First-principles data

KLiGe4Si2P6 in Pm by r²SCAN → density 2.98 g/cm³, energy above competing phases 4 meV/atom, cohesive energy 3.70 eV/atom
FeZr2H5 in #130 by r²SCAN → density 5.97 g/cm³, energy above competing phases 52 meV/atom, cohesive energy 3.89 eV/atom, states at Fermi level 0.20 per eV per atom
RhAlO3 in #161 by r²SCAN → density 6.18 g/cm³, energy above competing phases 45 meV/atom, cohesive energy 5.59 eV/atom
LaSr12Ba4SbS16 in #2 by r²SCAN+rVV10 → density 3.99 g/cm³, energy above competing phases 34 meV/atom, cohesive energy 4.99 eV/atom
TiTlS4 in #14 by r²SCAN+rVV10 → density 4.44 g/cm³, energy above competing phases -4 meV/atom, cohesive energy 4.17 eV/atom
Ba3NTe in #63 by r²SCAN → density 5.07 g/cm³, energy above competing phases 76 meV/atom, cohesive energy 3.77 eV/atom, states at Fermi level 0.30 per eV per atom
ZrO2 in #60 by r²SCAN → density 5.48 g/cm³, cohesive energy 7.49 eV/atom; vs measured: ZrO2 (P21/c): cohesive energy = 7.59 eV per atom (atomization enthalpy at 298 K, from measured heats, thermochemical cycle); ZrO2 (phase not stated): density = 6.1 g/cm³ (structural zirconia ceramic)
MnCoO2 in #33 by r²SCAN+U → density 4.80 g/cm³, energy above competing phases 17 meV/atom